First-principles data

PBE gives cubic strontium titanate [Pm-3m] (uniaxial [111] strain of +0.5%) a calculated Eg of 1.93 eV. As measured, unstrained SrTiO3 (perovskite, Pm-3m) has a band gap of 3.25 eV (indirect).